formula; symmetry; case; theory; remark; mean Fermi velocity [10⁵ m/s]
CdSnSeTe; #160; -; PBE; -; 4.545
GePb3; P-4m2; at 1 GPa; PBEsol; doubtful; 6.116
Ga₂NSb; #156; -; LDA; -; 4.900
Sn; Pm-3m; -; WC; -; 13.32
AgTlTe₂; #119; -; r2SCAN; -; 8.445
WHfCSi; #160; -; r2SCAN; -; 3.815
calcium trisulfide (CaS₃); #25; -; PBE; -; 12.95
ordered Hf₀.₅Zr₀.₅N; #187; -; PBE; doubtful; 5.674
L11 NiCu; R-3m; -; PBE; -; 3.331
TiSSe; R3m; -; LDA (VWN); -; 2.091
CuAl₃; #221; -; PBE+D3(BJ); doubtful; 12.76
auricupride (AuCu₃); -; -; PBE; doubtful; 8.476